the reaction Hf(HBr)(NH)Br* → Hf(NH)Br* + HBr* on Hf/N-terminated HfN(100) | r²SCAN+rVV10//rev-vdW-DF2 (remark: the same calculation in rev-vdW-DF2 missed its lab check; freeing the products takes more than this barrier; a reactant or product has no intact minimum; further bonds break past the saddle) | activation barrier from the adsorbed reactant: 0.19 eV
reaction Si(CH3)2(CHCH2)* → Si(CH3)2* + CH2CH* on Al/Cu-terminated η2-CuAl(001) (axes b < c < a) | optB88-vdW//rev-vdW-DF2 (remark: the same calculation in rev-vdW-DF2 missed its lab check) | activation barrier from the adsorbed reactant: 1.68 eV
splitting of surface-bound Si3H8 into adsorbed SiH3SiHSiH3 and one hydrogen adatom on the silicon-terminated (111) face of NiSi2 precovered with 8.7 chlorine atoms per square nanometer, slab area 1.15 × 10⁻¹⁴ cm² per cell | RPBE//rev-vdW-DF2 (remark: the surface itself rearranges; the reactant is unbound in this method, so this means little) | activation barrier from the adsorbed reactant: 2.69 eV
H loss from adsorbed NH3 to give NH2* and H* on Ir(111) after preadsorption of 1.2 C5H5 per nm², slab area 1.61 × 10⁻¹⁴ cm² per cell | RPBE//rev-vdW-DF2 | activation barrier from the adsorbed reactant: 1.25 eV | reverse activation barrier from the separately adsorbed products: 0.87 eV
Al(CH3)2Cl* → Al(CH3)2* + Cl* on Al/Ni-terminated NiAl(110) with 1.2 iPr-dad per nm², 1.64 nm² cell, iPr-dad: 1,4-diisopropyl-1,4-diazabutadiene | rev-vdW-DF2 (remark: this method missed its lab check on clean surfaces' barriers; the saddle has no imaginary mode on a rigid slab) | activation barrier from the adsorbed reactant: 0.17 eV | energy of the transition state relative to the gas-phase reactant: -1.21 eV
elementary step SiHCl3* → SiHCl2* + Cl* on RuSi(110) (CsCl structure, Ru/Si termination) precovered with 12.3 O nm⁻², slab area 0.97 × 10⁻¹⁴ cm² per cell | RPBE//rev-vdW-DF2 (remark: the surface itself rearranges; the layer rearranges into a lower form than its reference; the layer has a lower arrangement that the search missed; the barrier may be too high, as the path starts above the reactants' lowest state; counts from the reactant's rearranged layer; the top may be too high, as its layer is in a higher form than the reactant's; the search may have missed a lower arrangement of the layer; may include a further rebuilding of the surface; the reactant is unbound in this method, so this means little) | activation barrier from the adsorbed reactant: 3.71 eV
reaction Sc(MeCp)* → Sc(cyclo[C(CH2)CHCHCHCH])* + H* on Sc/Si-terminated ScSi(010) (axes c < a < b) | r²SCAN+rVV10//rev-vdW-DF2 (remark: the same calculation in rev-vdW-DF2 missed its lab check; the barrier may be too low, as DFT didn't follow the whole path) | activation barrier from the adsorbed reactant: 0.54 eV
MoOF4(ads) → MoOF3(ads) + F(ads) on Mo(110) at a C2H5 precoverage of 3.6 nm⁻², slab area 1.12 × 10⁻¹⁴ cm² per cell | r²SCAN+rVV10//rev-vdW-DF2 (remark: the same calculation in rev-vdW-DF2 missed its lab check on clean surfaces' barriers; the layer rearranges into a higher form than its reference, and a lower one may exist; it may split as it lands; the barrier may be too high, as the path starts above the reactants' lowest state) | activation barrier from the adsorbed reactant: 0.68 eV
dissociation of adsorbed CH2OH into CHOH* and H* on Al-terminated Ni2Al3(10-11) | rev-vdW-DF2 (remark: this method missed its lab check) | activation barrier from the adsorbed reactant: 1.63 eV
reaction Al(C2H5)2(acac)* → Al(C2H5)(acac)* + C2H5* on Al/Cu-terminated θ-CuAl2(101), acac: acetylacetonate | rev-vdW-DF2 (remark: this method missed its lab check; the saddle has no imaginary mode on a rigid slab; the surface itself rearranges; the barrier may be too low, as DFT didn't follow the whole path; the barrier may be far too high, as the path may not begin at the reactant's lowest pose) | activation barrier from the adsorbed reactant: 1.00 eV | energy of the transition state relative to the gas-phase reactant: -0.23 eV
the reaction H2* → 2 H* on Al/Sc-terminated Al3Sc(111) precovered with 16.4 Al per nm², 1.16 nm² cell | RPBE//rev-vdW-DF2 | activation barrier from the adsorbed reactant: 0.93 eV | energy of the transition state relative to the gas-phase reactant: 0.94 eV
Si3H8(ads) → SiH3SiH2(ads) + SiH3(ads) on Si-terminated TiSi2(111) (C54 phase) precovered with 10.3×10¹⁴ CH3 per cm², slab area 1.36 × 10⁻¹⁴ cm² per cell | optB88-vdW//rev-vdW-DF2 (remark: the same calculation in rev-vdW-DF2 missed its lab check on clean surfaces' barriers; the surface itself rearranges; it may split as it lands; the layer has a lower arrangement that the search missed; may include a further rebuilding of the surface; only an estimate, as no saddle converged) | activation barrier from the adsorbed reactant: 3.02 eV
Ru(cymene)(chd)(a) → Ru(cyclo[C(CH(CH2)(CH3))CHCHC(CH3)CHCH])(chd)(a) + H(a) on the Ru(10-15) facet precovered by NH at 5.9 per nm², 1.69 nm² cell, chd: 1,3-cyclohexadiene, cymene: p-cymene | rev-vdW-DF2 (remark: this method missed its lab check on clean surfaces' barriers; the layer rearranges into a higher form than its reference, and a lower one may exist; an adsorbate's ring lies on the surface, and has nearly left its metal; an adsorbed state may be short-lived; the search may have missed a lower arrangement of the layer; a lower path, on which other bonds change too, may exist) | activation barrier from the adsorbed reactant: 0.95 eV
the reaction Ru(acac)2(CO)2* → Ru(acac)2(CO)* + CO* on Al/Ru-terminated RuAl(110), acac: acetylacetonate | rev-vdW-DF2 (remark: this method missed its lab check) | activation barrier from the adsorbed reactant: 0.45 eV | energy of the transition state relative to the gas-phase reactant: -2.66 eV
the reaction SiCl4* → SiCl3* + Cl* on Si-terminated CoSi2(111) precovered with 1.3 iPr-amd per nm², 1.49 nm² cell, iPr-amd: N,N'-diisopropylacetamidinate | RPBE//rev-vdW-DF2 (remark: the saddle is mainly another motion than the bond's breaking; the reactant is unbound in this method, so this means little) | activation barrier from the adsorbed reactant: 2.19 eV
decomposition of adsorbed Pt(CO)2 to adsorbed Pt(CO) and adsorbed CO on the Pt(111) surface | rev-vdW-DF2 (remark: this method missed its lab check) | activation barrier from the adsorbed reactant: 0.16 eV